First-principles data

formula; symmetry; system; functional; remark; result
monoclinic Ta2FeTe6; C2/m, no. 12; treated as non-magnetic; r²SCAN+rVV10; -; volume 26 Å³/atom
monoclinic GeSiS; C2/c, no. 15; -; r²SCAN+rVV10; -; magnetization M 0.0 μ_B/atom
rhombohedral FeCu3La4O12; R-3, no. 148; -; r²SCAN+U; -; "ρ 7.07 g/cm³; formation energy with respect to competing phases 6 meV per atom"
LaSnSbO6; Pna21; -; r²SCAN+rVV10; -; magnetization M 0.0 μ_B/atom
monoclinic Zn2CdTeSe2; Cc, no. 9; -; r²SCAN+rVV10; -; calculated energy gap 1.4 eV
monoclinic Zn3TeO6; C2/c, no. 15; -; DFT-r2SCAN; -; bulk modulus B 137 GPa
trigonal La4AsO2; P3, no. 143; -; r²SCAN+rVV10; the magnetic order is undecided; magnetization M 0.0 μ_B/atom
Na2CoN; P-3m1; -; DFT-r2SCAN; -; bulk modulus B 56 GPa
orthorhombic TiIn2CaO6; Pnma, no. 62; -; DFT-r2SCAN; -; calculated min. direct gap 3.34 eV
monoclinic Nb2SnO5; C2/m, no. 12; -; r²SCAN+rVV10; the magnetic order is undecided; "largest atomic magnetic moment 0.32 μ_B; magnetization 0.01 T; absolute value of the spin polarization at E_F 20 %; lowest energy among non-FM spin configurations, referenced to FM 0.0 meV per magnetic atom"
orthorhombic Li2B3O4N; Cmc21, no. 36; -; DFT-r2SCAN; -; "ρ 2.99 g/cm³; formation energy with respect to competing phases 87 meV per atom; atomization energy per atom 6.03 eV/atom"
monoclinic Mg3Cu2O5; C2/m, no. 12; -; r²SCAN+U; -; bulk modulus B 144 GPa